Simulation summary

At the DFT-r2SCAN level, Ta2Nb5MoAsP7 in P1 (far pair) shows a shortest Mo–Mo distance of 6.098 Å.